formula & symmetry & system & theory & remark & result \\
\hline
IrAl2 & P4/mmm & +2% biaxial strain in the (001) plane & MACE-MPA-0 (machine-learned potential) & - & E_strained − E_unstrained 14.06 meV/atom; direction-averaged in-plane stress σip (positive for tension) 6.362 GPa \\
GeSiO4 & Cmmm & +2% uniaxial strain along [100] & rigid-ion Morse (force field) & - & E_strained − E_unstrained 3.584 meV/atom; uniaxial stress (+ tensile, − compressive) 6.320 GPa \\
NbMoN2 & Imm2 & +1.5% biaxial strain in the (001) plane & MACE-MPA-0 (machine-learned potential) & - & E_strained − E_unstrained 9.718 meV/atom; direction-averaged in-plane stress σip (positive for tension) 9.700 GPa \\
Au3Ag2Sn & C2/m & +2.4% biaxial strain in the (001) plane, other dimensions held & MACE-MPA-0 (machine-learned potential) & - & E_strained − E_unstrained 12.46 meV/atom; direction-averaged in-plane stress σip (positive for tension) 4.018 GPa \\
Sn4S3Se5 & Cm & -4.5% biaxial strain in the (010) plane, other dimensions held & PET-OMAD-S+D3(BJ) (machine-learned potential) & - & E_strained − E_unstrained 35.07 meV/atom; direction-averaged in-plane stress σip (positive for tension) -6.345 GPa \\
cubic barium titanium oxide & Pm-3m & +2.25% shear strain between [001] and [110] & DFT (PBE) & - & E_strained − E_unstrained 2.456 meV/atom; shear component of the stress tensor 2.700 GPa \\
CaZn2 & P6/mmm & +2% biaxial strain in the (0001) plane & MACE-MPA-0 (machine-learned potential) & - & E_strained − E_unstrained 4.722 meV/atom; direction-averaged in-plane stress σip (positive for tension) 1.706 GPa \\
CePd2Si2 & I4/mmm & -0.8% biaxial strain in the (001) plane & PW91 & doubtful: it includes the strain energy of another functional's geometry & E_strained − E_unstrained 5.810 meV/atom \\
HfZrTi2O8 & P422 & -4.5% uniaxial strain along [110] & DFT (PBEsol) & - & E_strained − E_unstrained 13.00 meV/atom; uniaxial stress (+ tensile, − compressive) -8.776 GPa \\
Cd3ZnTe2Se2 & Amm2 & -2.4% uniaxial strain along [001] & PET-OMAD-S+D3(BJ) (machine-learned potential) & - & E_strained − E_unstrained 1.322 meV/atom; uniaxial stress (+ tensile, − compressive) -0.574 GPa \\
cubic tantalum monocarbide & - & +1.5% uniaxial strain along [001] & PET-MAD-S 1.6 (machine-learned potential) & - & E_strained − E_unstrained 4.251 meV/atom; uniaxial stress (+ tensile, − compressive) 8.096 GPa \\
LuYO3 & P3m1 & -0.5% uniaxial strain along [11-20] & DFT (PBEsol) & - & E_strained − E_unstrained 0.066 meV/atom; uniaxial stress (+ tensile, − compressive) -0.341 GPa \\
rock-salt PbTe & Fm-3m & +1% biaxial strain in the (001) plane, other dimensions held & DFT (PBEsol) & - & E_strained − E_unstrained 2.575 meV/atom; direction-averaged in-plane stress σip (positive for tension) 1.215 GPa \\
Zn5STe4 & R3m & +1.2% biaxial strain in the (0001) plane & Stillinger-Weber (force field) & - & E_strained − E_unstrained 2.891 meV/atom; direction-averaged in-plane stress σip (positive for tension) 1.403 GPa \\
AlScTa2O8 & P2 & +3% uniaxial strain along [001] & SevenNet-l3i5 (machine-learned potential) & - & E_strained − E_unstrained 7.484 meV/atom; uniaxial stress (+ tensile, − compressive) 7.261 GPa \\
YSc2InN4 & I-4m2 & -1% uniaxial strain along [001] & MACE-MPA-0 (machine-learned potential) & - & E_strained − E_unstrained 1.030 meV/atom; uniaxial stress (+ tensile, − compressive) -2.639 GPa \\
wurtzite GaP & P63mc & +3% biaxial strain in the (0001) plane, other dimensions held & DFT (PBEsol) & - & E_strained − E_unstrained 22.47 meV/atom; direction-averaged in-plane stress σip (positive for tension) 5.403 GPa \\
MnCo & P-6m2 & +1.5% uniaxial strain along [0001] & MEAM (force field) & - & E_strained − E_unstrained 1.476 meV/atom; uniaxial stress (+ tensile, − compressive) 2.748 GPa \\
Ba2ZnTeO6 & Fm-3m & +1% biaxial strain in the (001) plane & PET-OMAD-S (machine-learned potential) & - & E_strained − E_unstrained 1.420 meV/atom; direction-averaged in-plane stress σip (positive for tension) 1.590 GPa \\
Sn3Ge4Si3 & Cm & +3% biaxial strain in the (11-20) plane & vdW-DF-C09 & - & E_strained − E_unstrained 16.80 meV/atom; direction-averaged in-plane stress σip (positive for tension) 3.167 GPa \\
Ti2PtNiSi2 & Pmn21 & -0.75% biaxial strain in the (010) plane & SevenNet-l3i5 (machine-learned potential) & - & E_strained − E_unstrained 1.272 meV/atom; direction-averaged in-plane stress σip (positive for tension) -1.917 GPa \\
AgCuTa2O6 & R32 & +1% uniaxial strain along [0001] & r2SCAN meta-GGA & doubtful: it includes the strain energy of another functional's geometry & E_strained − E_unstrained 1.207 meV/atom \\
AlB3Sb4 & P-43m & +6.75% shear strain between [001] and [110] & r2SCAN meta-GGA & - & E_strained − E_unstrained 21.05 meV/atom; shear component of the stress tensor 4.792 GPa \\
TaNbP2 & Pmm2 & -1% uniaxial strain along [010] & MACE-MPA-0 (machine-learned potential) & - & E_strained − E_unstrained 1.469 meV/atom; uniaxial stress (+ tensile, − compressive) -3.054 GPa \\
Cd4ZnTe5 & Imm2 & -3% biaxial strain in the (001) plane, other dimensions held & PET-OMAD-S (machine-learned potential) & - & E_strained − E_unstrained 17.80 meV/atom; direction-averaged in-plane stress σip (positive for tension) -3.083 GPa \\
Cu3Au3Sn2 & P-6m2 & -0.8% biaxial strain in the (10-10) plane & MACE-MPA-0 (machine-learned potential) & - & E_strained − E_unstrained 0.206 meV/atom; direction-averaged in-plane stress σip (positive for tension) -0.220 GPa \\
orthorhombic perovskite rubidium niobate & - & -1.5% biaxial strain in the (001) plane & DFT (PBEsol) & - & E_strained − E_unstrained 6.701 meV/atom; direction-averaged in-plane stress σip (positive for tension) -5.147 GPa \\
SnSi3O8 & Cmmm & -1.2% uniaxial strain along [100] & SCAN & - & E_strained − E_unstrained 2.244 meV/atom; uniaxial stress (+ tensile, − compressive) -6.360 GPa \\
NiCu7 & C2/m & +2.4% biaxial strain in the (001) plane & EAM (force field) & - & E_strained − E_unstrained 10.97 meV/atom; direction-averaged in-plane stress σip (positive for tension) 6.025 GPa \\
SnZn3Hf4O12 & Im-3 & +2.4% uniaxial strain along [110], other dimensions held & PET-OMat-S (machine-learned potential) & - & E_strained − E_unstrained 6.120 meV/atom; uniaxial stress (+ tensile, − compressive) 6.557 GPa \\
Ca4HfN4 & P-1 & -1% biaxial strain in the (100) plane & PET-OMat-S (machine-learned potential) & - & E_strained − E_unstrained 1.670 meV/atom; direction-averaged in-plane stress σip (positive for tension) -1.574 GPa \\
Nb3AsP2 & C2 & +1.6% biaxial strain in the (100) plane & PET-OMAD-S (machine-learned potential) & - & E_strained − E_unstrained 7.414 meV/atom; direction-averaged in-plane stress σip (positive for tension) 4.473 GPa \\